La2OCl3 (C2/m, #12) / r²SCAN+rVV10 / Cl 3p orbital occupancy per atom: 5.4 / centre of gravity of the occupied Cl 3p states with respect to the top of the valence band: -5.26 eV